r²SCAN predicts that BiSc$_{3}$(BO$_{3}$)$_{4}$ (R3) (temperature: 300) has a r2SCAN BTE lattice thermal conductivity along c at 300 K of 3.59 W/(m K).

r²SCAN predicts that a (11$\bar{2}$0) slab of Ca$_{4}$GeO$_{6}$ (R$\bar{3}$c) has a γ$_{surf}$ of 1.1 J/m².

HSE gives Sc2GeSe (I41/amd) a calculated energy gap of 0.0 eV.

Boltzmann equation in r²SCAN gives CrP$_{2}$O$_{7}$ (P2$_{1}$) (remark: without scattering by spins) a max-to-min anisotropy ratio of the phonon thermal conductivity at 300 K from r²SCAN BTE calculations of 1.88, a lattice thermal conductivity along the least conductive direction at 300 K (BTE, r2SCAN) of 3.22 W/(m K) and a κ$_{l}$,avg at T = 300 K (r²SCAN) of 4.2 W/(m K).